{"formula": "Na2BaBeI6", "sg": "Cmc21", "xc": "DFT-r2SCAN", "D_calc [g cm⁻³]": 3.99, "decomposition energy ΔEd (compound minus competing phases) [meV per atom]": 44, "atomisation energy per atom [eV per atom]": 2.93}
{"formula": "AgZrO3", "sg": "P21, No. 4", "xc": "DFT-r2SCAN", "D_calc [g cm⁻³]": 6.58, "atomisation energy per atom [eV per atom]": 5.69, "total DOS at the Fermi energy [per eV per atom]": 0.026}
{"formula": "Ti3Ag2Ge3", "sg": "Cmcm, No. 63", "xc": "DFT-r2SCAN", "D_calc [g cm⁻³]": 7.25, "decomposition energy ΔEd (compound minus competing phases) [meV per atom]": 68, "atomisation energy per atom [eV per atom]": 4.36, "total DOS at the Fermi energy [per eV per atom]": 0.41}
{"formula": "GeMoSe5", "sg": "P1, No. 1", "xc": "r2SCAN+rVV10", "D_calc [g cm⁻³]": 4.97, "decomposition energy ΔEd (compound minus competing phases) [meV per atom]": 56, "atomisation energy per atom [eV per atom]": 3.76}
{"formula": "Cs4LiMgFe2(CN)12", "sg": "R-3m", "xc": "DFT-r2SCAN", "D_calc [g cm⁻³]": 2.86, "decomposition energy ΔEd (compound minus competing phases) [meV per atom]": 64, "atomisation energy per atom [eV per atom]": 5.43, "total DOS at the Fermi energy [per eV per atom]": 0.21}
{"formula": "Co4CuC4", "sg": "R3m", "xc": "DFT-r2SCAN", "D_calc [g cm⁻³]": 6.11, "decomposition energy ΔEd (compound minus competing phases) [meV per atom]": 82, "atomisation energy per atom [eV per atom]": 5.84, "total DOS at the Fermi energy [per eV per atom]": 0.29}
{"formula": "NiPt", "sg": "P63/mmc, No. 194", "xc": "DFT-r2SCAN", "D_calc [g cm⁻³]": 15.88, "decomposition energy ΔEd (compound minus competing phases) [meV per atom]": 103, "atomisation energy per atom [eV per atom]": 5.20, "total DOS at the Fermi energy [per eV per atom]": 1.62}
{"formula": "RuIrTaSe6", "sg": "Pmn21, No. 31", "xc": "r2SCAN+rVV10", "D_calc [g cm⁻³]": 8.19, "decomposition energy ΔEd (compound minus competing phases) [meV per atom]": 89, "atomisation energy per atom [eV per atom]": 4.91, "total DOS at the Fermi energy [per eV per atom]": 0.37}
{"formula": "PdTiS2", "sg": "P4/mmm", "xc": "r2SCAN+rVV10", "D_calc [g cm⁻³]": 5.35, "decomposition energy ΔEd (compound minus competing phases) [meV per atom]": 317, "atomisation energy per atom [eV per atom]": 4.74, "total DOS at the Fermi energy [per eV per atom]": 0.58}
{"formula": "Cu2HgO4", "sg": "P42/mmc, No. 131", "xc": "r2SCAN+rVV10", "D_calc [g cm⁻³]": 7.11, "atomisation energy per atom [eV per atom]": 3.33}
{"formula": "InSn3Sb", "sg": "Cm, No. 8", "xc": "r2SCAN+rVV10", "D_calc [g cm⁻³]": 7.26, "decomposition energy ΔEd (compound minus competing phases) [meV per atom]": 114, "atomisation energy per atom [eV per atom]": 3.13, "total DOS at the Fermi energy [per eV per atom]": 0.42}
{"formula": "Ni2ZrO5", "sg": "Pbam, No. 55", "xc": "r2SCAN+U", "D_calc [g cm⁻³]": 6.07, "decomposition energy ΔEd (compound minus competing phases) [meV per atom]": 72}
{"formula": "Y2Cu2O5", "sg": "P21/m, No. 11", "xc": "r2SCAN+U", "D_calc [g cm⁻³]": 5.14}
{"formula": "α-cristobalite AlPO4", "experimental value": "density 2.28 g/cm³ (orthorhombic (pseudotetragonal), calculated from X-ray cell)", "xc": "DFT-r2SCAN", "D_calc [g cm⁻³]": 2.30, "decomposition energy ΔEd (compound minus competing phases) [meV per atom]": 8, "atomisation energy per atom [eV per atom]": 5.91}
{"formula": "GeV2O7", "sg": "Pnma, No. 62", "xc": "r2SCAN+rVV10", "D_calc [g cm⁻³]": 4.85, "decomposition energy ΔEd (compound minus competing phases) [meV per atom]": 30, "atomisation energy per atom [eV per atom]": 5.68}
{"formula": "MoCrSi", "sg": "Pnma", "xc": "DFT-r2SCAN", "D_calc [g cm⁻³]": 7.14, "decomposition energy ΔEd (compound minus competing phases) [meV per atom]": 94, "atomisation energy per atom [eV per atom]": 4.82, "total DOS at the Fermi energy [per eV per atom]": 0.56}
{"formula": "BaPd3Si5", "sg": "Pmmn, No. 59", "xc": "DFT-r2SCAN", "D_calc [g cm⁻³]": 6.15, "decomposition energy ΔEd (compound minus competing phases) [meV per atom]": 108, "atomisation energy per atom [eV per atom]": 4.62, "total DOS at the Fermi energy [per eV per atom]": 0.29}
{"formula": "Cs2NiO3", "sg": "Cmce", "xc": "DFT-r2SCAN", "D_calc [g cm⁻³]": 4.76, "decomposition energy ΔEd (compound minus competing phases) [meV per atom]": 55, "atomisation energy per atom [eV per atom]": 3.64}
{"formula": "MgGeAs2", "sg": "P212121", "xc": "r2SCAN+rVV10", "D_calc [g cm⁻³]": 4.01, "atomisation energy per atom [eV per atom]": 3.27}
{"formula": "Mn3Ru", "sg": "P4/mmm, No. 123", "xc": "DFT-r2SCAN", "D_calc [g cm⁻³]": 7.95, "decomposition energy ΔEd (compound minus competing phases) [meV per atom]": -90, "atomisation energy per atom [eV per atom]": 4.15, "total DOS at the Fermi energy [per eV per atom]": 0.46}
{"formula": "LaRhB", "sg": "Pnma, No. 62", "xc": "DFT-r2SCAN", "D_calc [g cm⁻³]": 7.49, "decomposition energy ΔEd (compound minus competing phases) [meV per atom]": 205, "atomisation energy per atom [eV per atom]": 5.73, "total DOS at the Fermi energy [per eV per atom]": 0.54}
{"formula": "ZnAl2Se4", "sg": "I-4", "experimental value": "density 4.37 g/cm³ (direct experimental density, not x-ray)", "xc": "DFT-r2SCAN", "D_calc [g cm⁻³]": 4.27, "decomposition energy ΔEd (compound minus competing phases) [meV per atom]": -30, "atomisation energy per atom [eV per atom]": 3.67}
{"formula": "ZnMnSe2", "sg": "Pmn21, No. 31", "experimental value": "Zn0.5Mn0.5Se (alloy, wurtzite, P63mc): density 4.7869 g/cm³ (X-ray density, X-ray diffraction)", "xc": "r2SCAN+rVV10", "D_calc [g cm⁻³]": 4.91, "decomposition energy ΔEd (compound minus competing phases) [meV per atom]": 23, "atomisation energy per atom [eV per atom]": 3.49}
{"formula": "Ag3PdGaO4", "sg": "P21/m, No. 11", "xc": "DFT-r2SCAN", "D_calc [g cm⁻³]": 7.99, "decomposition energy ΔEd (compound minus competing phases) [meV per atom]": 36, "atomisation energy per atom [eV per atom]": 3.78, "total DOS at the Fermi energy [per eV per atom]": 0.06}
{"formula": "Ni2FeF7", "sg": "P21/c, No. 14", "xc": "r2SCAN+U", "D_calc [g cm⁻³]": 4.43, "decomposition energy ΔEd (compound minus competing phases) [meV per atom]": 13}
{"formula": "Ag2MgSiTe4", "sg": "I-4, No. 82", "xc": "r2SCAN+rVV10", "D_calc [g cm⁻³]": 5.26, "decomposition energy ΔEd (compound minus competing phases) [meV per atom]": 18, "atomisation energy per atom [eV per atom]": 3.18}
{"formula": "V2WO7", "sg": "Imm2, No. 44", "experimental value": "V2WO7 (monoclinic, C2): density 5.41 g/cm³ (directly measured, not X-ray)", "xc": "r2SCAN+U+rVV10", "D_calc [g cm⁻³]": 5.38, "decomposition energy ΔEd (compound minus competing phases) [meV per atom]": 64}
{"formula": "Au2AgPb", "sg": "Fm-3m, No. 225", "xc": "r2SCAN+rVV10", "D_calc [g cm⁻³]": 14.74, "decomposition energy ΔEd (compound minus competing phases) [meV per atom]": 84, "atomisation energy per atom [eV per atom]": 3.47, "total DOS at the Fermi energy [per eV per atom]": 0.16}
{"formula": "HfTa2W4", "sg": "R-3m, No. 166", "xc": "DFT-r2SCAN", "D_calc [g cm⁻³]": 16.95, "decomposition energy ΔEd (compound minus competing phases) [meV per atom]": 73, "atomisation energy per atom [eV per atom]": 7.79}
{"formula": "Nb2O3(SeO3)2", "sg": "R32, No. 155", "case": "NM calculation", "xc": "r2SCAN+rVV10", "D_calc [g cm⁻³]": 4.36, "atomisation energy per atom [eV per atom]": 5.36}
{"formula": "CrWF7", "sg": "P-1, No. 2", "xc": "r2SCAN+U+rVV10", "D_calc [g cm⁻³]": 5.52, "decomposition energy ΔEd (compound minus competing phases) [meV per atom]": 16}
{"formula": "HfSnTe3", "sg": "R-3, No. 148", "xc": "DFT-r2SCAN", "D_calc [g cm⁻³]": 6.65, "atomisation energy per atom [eV per atom]": 3.88}